First-principles data

When a polar o-phase (Pca21) Hf0.5Zr0.5O2 (100) film with 6 layers of metal ions and vacuum on both sides (polar along c, Hf and Zr ordered in alternate layers, after adsorption of 2 HCl on each face of the 26 Å² cell) is calculated with r2SCAN+rVV10 (remark: not checked against measurements), the ratio of mid-film to bulk polar displacement along the bulk polar direction is 95 %, the mid-film cation–anion polar displacement (in-plane magnitude) is 0.273 Å and the cation off-centering with respect to the anion sublattice in the middle of the film, toward the positive face is 0.006 Å. When an unsupported (010) thin film of polar orthorhombic HfO2 (space group Pmn21) with a thickness of 4 metal-atom layers (indices in the a, b, c = 3.4, 5.1, 3.8 Å setting, adsorbate-free) is calculated with r2SCAN+rVV10 (remark: not checked against measurements), the ratio of mid-film to bulk polar displacement along the bulk polar direction is 91 %, the mid-film cation–anion polar displacement (in-plane magnitude) is 0.285 Å and the out-of-plane cation–anion polar displacement magnitude δ_⊥ at the film center is 0.000 Å. We ran r2SCAN+rVV10 on a free-standing (011) film of 8 cation layers cut from polar orthorhombic (Pca21) ZrO2 (polar axis c, with 4 H2O taken up on each face per 38 Å² cell) (remark: not checked against measurements) and found that its ratio of mid-film to bulk polar displacement along the bulk polar direction is 66 %, its mid-film cation–anion polar displacement (in-plane magnitude) is 0.200 Å and its cation off-centering with respect to the anion sublattice in the middle of the film, toward the positive face is 0.071 Å. When a free-standing wurtzite (P6_3mc) AlN(11-20) slab with 10 cation layers (bare slab subjected to a biaxial strain of +2%) is calculated with r2SCAN+rVV10 (remark: not checked against measurements), the ratio of mid-film to bulk polar displacement along the bulk polar direction is 100 %, the mid-film cation–anion polar displacement (in-plane magnitude) is 0.611 Å and the out-of-plane cation–anion polar displacement magnitude δ_⊥ at the film center is 0.000 Å.